Simulation summary

1. (110) HgRb2O2 surface in I4/mmm, 8.7 Å film: GGA-PBEsol E_vac − E_CBM 1.71 eV
2. InSnSb in P3m1, (11-20) surface, 4.3 Å film: HISS+SOC (remark: doubtful) E_vac − E_CBM 4.15 eV
3. (010) ordered Mg0.4Cd0.4Zn0.2S surface in Cm, 4.0 Å film: PBEsol+D3 E_vac − E_CBM 3.15 eV
4. CdBr2 (cadmium bromide) in R-3m, two-dimensional crystal, 3 layers: HSE12s E_vac − E_CBM 3.86 eV